compound; space group; method; calculated minimum vertical band gap [eV]
yavapaiite-type SrGeP2O8; C2/m; DD-RSH-CAM; 9.423